Calculated properties

Compound; Theory; Iridium-carbon distance in the activated complex (bond being broken) [angstrom]; Magnitude of the TS imaginary frequency with the slab atoms held fixed [cm⁻¹]; q_ads(TS), net Bader charge [e]; ΔZPE‡ (forward) [eV]
Ir(CF3C(O)CC(CF3)O)(CO)2(a) → Ir(CO)2(a) + CF3C(O)CC(CF3)O(a) on iridium (100); rev-vdW-DF2; 2.75; 110; -0.93; -0.02